Calculated properties

r2SCAN gives triclinic TiFeTlS<sub>3</sub> (space group P-1, triclinic) a splitting between the top valence band and the next same-spin band of 0.10 eV. HSE06 predicts that trigonal SrSnS<sub>2</sub>O<sub>8</sub> (space group P-3, trigonal) has a calculated band-gap energy of 4.88 eV. r2SCAN predicts that hexagonal ordered Hf<sub>0.5</sub>Ti<sub>0.5</sub>Ni<sub>2</sub>Al (space group P-6m2, hexagonal) has a formation energy of -0.61 eV/atom. r2SCAN predicts that ZrPd3In2 (space group P4/mmm) has a N(E<sub>F</sub>) of 0.27 per eV per atom. r2SCAN+rVV10 gives triclinic C<sub>14</sub>H<sub>16</sub>CuN<sub>8</sub>O<sub>10</sub> (space group P-1, triclinic) an elastic tensor component C<sub>11</sub> of 36.7 GPa, an elastic tensor component C<sub>12</sub> of 13.5 GPa, an elastic tensor component C<sub>13</sub> of 35.1 GPa, an elastic tensor component C<sub>22</sub> of 35.1 GPa, an elastic tensor component C<sub>23</sub> of 17.0 GPa and an elastic tensor component C<sub>33</sub> of 106 GPa. r2SCAN+U predicts that monoclinic CrAlGaF<sub>6</sub> (space group C2, monoclinic) has a conduction-band effective mass along b of 10 m₀, an electron mass 2° off the [101] direction of 17 m₀ and an electron mass 3° off the [10−1] direction of 39 m₀. r2SCAN predicts that hexagonal AgLaSi (space group P6<sub>3</sub>/mmc, hexagonal) has a La 5d contribution to N(E<sub>F</sub>) in states per eV per La atom of 0.29, a La 4f contribution to N(E<sub>F</sub>) in states per eV per La atom of 0.020, an Ag 4d contribution to N(E<sub>F</sub>) in states per eV per Ag atom of 0.031 and a Si 3p contribution to N(E<sub>F</sub>) in states per eV per Si atom of 0.070. r2SCAN predicts that monoclinic SnGe<sub>2</sub>O<sub>6</sub> (space group C2/c, monoclinic) has a Sn-site V<sub>zz</sub> of -6.34 ×10²¹ V/m², an EFG asymmetry (Sn) of 0.54, a Ge-site V<sub>zz</sub> of 6.39 ×10²¹ V/m², an EFG asymmetry (Ge) of 0.48, a magnitude of e²qQ/h at the Ge site of 30.3 MHz and a Ge NQR frequency ν<sub>NQR</sub> (highest line) of 4.95 MHz. r2SCAN predicts that tetragonal Ag<sub>2</sub>LaCa (space group P4/mmm, tetragonal) has an Im ε<sub>inter</sub> at ħω = 3 eV of 5.7 and an Im ε<sub>inter</sub> at ħω = 5 eV of 5.8. r2SCAN shifted to the HSE06 gap predicts that orthorhombic PdAgSbS<sub>3</sub> (space group P2<sub>1</sub>2<sub>1</sub>2<sub>1</sub>, orthorhombic) has a n<sub>∞</sub> of 3.14, an electronic contribution to the dielectric constant of 9.84, a n at 589 nm of 4.23, an optical birefringence (λ → ∞) of 0.447, a birefringence Δn at 589 nm of 1.308 and a direct absorption onset at α = 1 μm⁻¹ of 1.75 eV. r2SCAN gives tetragonal Cu<sub>6</sub>PdRh (space group P4/mmm, tetragonal) a bulk modulus of 177 GPa. r2SCAN gives tetragonal Ru<sub>5</sub>W<sub>2</sub>SiB<sub>2</sub> (space group P4/mbm, tetragonal) a W-site V<sub>zz</sub> of -24.7 ×10²¹ V/m², an EFG asymmetry (W) of 0.74, a Si-site V<sub>zz</sub> of 2.06 ×10²¹ V/m², an EFG asymmetry (Si) of 0.00, a B-site V<sub>zz</sub> of -0.21 ×10²¹ V/m² and an EFG asymmetry (B) of 0.10.